Computed values

Task: estimate the GFN1-xTB (tight binding) result for 1T-PtS2 (+3.38% shear strain between [1-100] and [0001]) (remark: doubtful: it relaxed to a cell whose proportions differ from the given one's by over 8%).
Answer: strain-induced change in total energy -45.96 meV per atom and shear stress 2.168 GPa

Task: estimate the Stillinger-Weber (force field) result for Cd2Hg4STe5 (P3m1) (+0.5% uniaxial strain along [1-100]).
Answer: strain-induced change in total energy 0.122 meV per atom and uniaxial normal stress (compression negative) 0.247 GPa